First-principles data

DFT (r2SCAN) predicts that the Sc3CoZn2(110) surface (space group No. 123) (film thickness 6.8 Å) has a net magnetic moment of 0.05 μB/atom.
r2SCAN+rVV10 gives the RbMnVCl6(11-20) surface (space group No. 149) (film thickness 12.6 Å) a net magnetic moment of 0.78 μB/atom.
PBEsol+SOC predicts that the PaCl4(001) surface (space group No. 141) (film thickness 5.6 Å) (remark: doubtful) has a net magnetic moment of 0.10 μB/atom.
hybrid DFT (HSE06) gives a (111)-oriented film of Hf2Co6B (slab thickness of about 9 Å, surface indexed in the ordered cell) a net magnetic moment of 0.74 μB/atom.
r2SCAN+rVV10 gives Ta2Nb3Fe (space group Cm) a net magnetic moment of 0.08 μB/atom.
DFT (LDA) gives HfNbMn2 (space group Fm-3m) a net magnetic moment of 0.00 μB/atom.
DFT (LDA) predicts that FePdNi3 (space group No. 2) has a net magnetic moment of 1.00 μB/atom.
HSE12s gives the TiFe2Al5(100) surface (space group No. 139) (film thickness 7.8 Å) a net magnetic moment of 0.74 μB/atom.
MVS gives the Mn2Ga2Ge(10-10) surface (space group No. 164) (film thickness 10.6 Å) a net magnetic moment of 1.16 μB/atom.
HSE12s gives the Sc3CoCu2(010) surface (space group No. 65) (film thickness 20.2 Å) a net magnetic moment of 0.06 μB/atom.
DFT (PBEsol) gives the Mn2Ga5(100) surface (space group No. 127) (film thickness 8.7 Å) a net magnetic moment of 0.67 μB/atom.
DFT (PBEsol) gives the Zn2Cr3O8(100) surface (space group No. 12) (film thickness 9.5 Å) a net magnetic moment of 0.46 μB/atom.
DFT (PBEsol) predicts that the ZrFeSb(11-20) surface (space group No. 186) (film thickness 6.5 Å) has a net magnetic moment of 0.46 μB/atom.
DFT (PBEsol) predicts that the NbRhSb(110) surface (space group No. 216) (film thickness 4.3 Å) has a net magnetic moment of 0.27 μB/atom.
HSEsol gives CrTiCN (space group No. 99) a net magnetic moment of 0.62 μB/atom.
DFT (PBEsol) gives TiV2Ag4 (space group No. 107) a net magnetic moment of 0.36 μB/atom.